First-principles data

With r2SCAN+rVV10, we obtain for Zr(NMe2)4 adsorbed on amorphous HfO2 with 6.7 F per nm² (molecular adsorbate, areal density 0.84 nm⁻²) (remark: one small patch, and a learned potential made the glass; the surface is metastable, as it has a lower form) a shortest interfacial N-Hf bond, adsorbate N to substrate Hf of 2.39 Å, a shortest interfacial Zr-F bond, adsorbate Zr to substrate F of 2.27 Å, a largest change in d(Zr–N) from the free to the adsorbed molecule of 0.148 Å, a largest change in d(C–N) from the free to the adsorbed molecule of 0.035 Å and a largest change in d(C–H) from the free to the adsorbed molecule of -0.013 Å.